Simulation summary

With rVV10, we obtain for SnGeSSe3 (space group Pm) an energy of formation of -0.2 eV per atom.

With PBEsol, we obtain for Sc2Ti2BiSb (space group I4mm) an energy of formation of -0.6 eV per atom.